DFT results

Crystal, Space group, Functional, Highest long-lived on-site d-electron moment in the paramagnetic (PM) phase [μ_B], Maximum instantaneous local moment of a d shell [μ_B]
V5Cs2O13, "I4mm, tetragonal", PBEsol+DMFT, 0.887, 1.623